Calculated properties

Compound & Case & Theory & Remark & Thermodynamic threshold energy at 0 K [eV] \\
\hline
the gas-phase dissociative electron attachment e⁻ + nPrCOOH → CH3CH2CHC(O)OH + H⁻ & parent molecule: butyric acid & CCSD(T)//ωB97X-D3(BJ) & not checked against measurements & 3.28 \\
the gas-phase dissociative electron attachment e⁻ + Hf(SiH3)(OMe)3 → Hf(OMe)3 + SiH3⁻ & - & r2SCAN-D4//ωB97X-D3(BJ) & not checked against measurements & 1.45 \\
gas-phase O⁺ formation via e⁻ + CaO → Ca + O⁺ + 2e⁻ & - & r2SCAN-D4//ωB97X-D3(BJ) & not checked against measurements & 18.41 \\
gas-phase ion-pair process e⁻ + C2H5F → CH2F⁺ + CH3⁻ + e⁻ & parent molecule: fluoroethane & r2SCAN-D4//ωB97X-D3(BJ) & not checked against measurements & 12.96 \\
the gas-phase dissociative ionization e⁻ + RuCl(NH2) → RuCl + NH2⁺ + 2 e⁻ & - & CCSD(T)//ωB97X-D3(BJ) & not checked against measurements & 14.31 \\
the gas-phase dissociative electron attachment e⁻ + WF2Cl2 → WF2Cl + Cl⁻ & - & r2SCAN-D4//ωB97X-D3(BJ) & not checked against measurements & 0.30 \\
gas-phase dissociative electron attachment e⁻ + BMe2(StBu) → BMe2⁻ + StBu & - & r2SCAN-D4//ωB97X-D3(BJ) & not checked against measurements & 4.44 \\
Si(OH)⁻ formation by electron attachment to gas-phase SiO(OH) with loss of a neutral oxygen atom & - & ωB97M-V//ωB97X-D3(BJ) & not checked against measurements & 5.32 \\
O⁺ fragment ion production via e⁻ + POCl → PCl + O⁺ + 2e⁻ in the gas phase & - & CCSD(T)//ωB97X-D3(BJ) & not checked against measurements & 19.99 \\
formation of the CH2CCN⁺/H⁻ ion pair in electron collisions with free CH2=CHCN molecules & parent molecule: acrylonitrile & ωB97M-V//ωB97X-D3(BJ) & not checked against measurements & 12.92 \\
gas-phase dissociative ionization e⁻ + InHEt2 → InEt2⁺ + H + 2 e⁻ & - & B2GP-PLYP-D3(BJ)//ωB97X-D3(BJ) & not checked against measurements & 8.50 \\
gas-phase ion-pair process e⁻ + SnF(OH)2 → SnF(OH)⁺ + OH⁻ + e⁻ & - & CCSD(T)//ωB97X-D3(BJ) & not checked against measurements & 10.20 \\
the gas-phase dissociative electron attachment e⁻ + AlHCl2 → AlHCl⁻ + Cl & - & ωB97M-V//ωB97X-D3(BJ) & not checked against measurements & 3.47 \\
dissociative ionization of gas-phase TaFCl by electron impact to give TaCl⁺ + F + 2e⁻ & - & B2GP-PLYP-D3(BJ)//ωB97X-D3(BJ) & not checked against measurements; a ground state's spin is unsure & 14.09 \\
SiF(OH)2⁻ formation by electron attachment to gas-phase SiF2(OH)2 with loss of a neutral fluorine atom & - & B2GP-PLYP-D3(BJ)//ωB97X-D3(BJ) & not checked against measurements & 5.42 \\
gas-phase dissociative attachment (e + C2HF → CH + CF⁻) & parent molecule: fluoroacetylene & B2GP-PLYP-D3(BJ)//ωB97X-D3(BJ) & not checked against measurements & 7.07 \\